DFT results

r²SCAN run on intermetallic Fe₂Al₃ (#139), treated as non-magnetic finished: modulus of rigidity (G) = 118 GPa, Young modulus = 289 GPa
r²SCAN run on Mg2FeTi3N6 (Imma) finished: modulus of rigidity (G) = 164 GPa, Young modulus = 397 GPa
r²SCAN+rVV10 run on LiInHfZrS6 (C2/c) finished: modulus of rigidity (G) = 24 GPa, Young modulus = 63 GPa
r²SCAN run on ScMgZrNb₂Al₅ (#166) finished: modulus of rigidity (G) = 82 GPa, Young modulus = 197 GPa
r²SCAN run on thulium zirconium germanide (TmZrGe₄) (#38) finished: modulus of rigidity (G) = 68 GPa, Young modulus = 165 GPa
r²SCAN run on intermetallic Mg₅Rh₄Hg₂ (#139) finished: modulus of rigidity (G) = 32 GPa, Young modulus = 87 GPa
r²SCAN run on vanadium nickel boride (VNiB₃) (#141) finished: modulus of rigidity (G) = 185 GPa, Young modulus = 458 GPa
r²SCAN run on Se₈S (#5) finished: modulus of rigidity (G) = 7 GPa, Young modulus = 18 GPa
r²SCAN run on sodium tantalum nitride (Na₅Ta₁₂N₂₀) (#12) finished: modulus of rigidity (G) = 92 GPa, Young modulus = 229 GPa
r²SCAN run on nickel ruthenium rhenium oxide (Ni₂RuRe₃O₁₂) (#65) finished: modulus of rigidity (G) = 96 GPa, Young modulus = 249 GPa
r²SCAN+rVV10 run on CdTeI6 (R-3) finished: modulus of rigidity (G) = 11 GPa, Young modulus = 29 GPa
r²SCAN run on Y3Zr2Sn3 (P63/mcm) finished: modulus of rigidity (G) = 53 GPa, Young modulus = 132 GPa